DFT-r2SCAN gives C3 Nb4 Ti1 [P63/mmc, #194] a near-Fermi-level density of states (DOS, window half-width ≈ 0.4 eV) of 0.621 states/eV per atom.

DFT-HSE06 predicts that Fe1 Mn2 Ni8 Pt1 [Cm, #8] (biaxial ε∥ = +0.8%, (100) plane) has a near-Fermi-level density of states (DOS, window half-width ≈ 0.4 eV) of 0.200 states/eV per atom, a degree of spin polarisation around EF of 4.96 % and a largest atomic spin magnetic moment of 3.929 Bohr magnetons.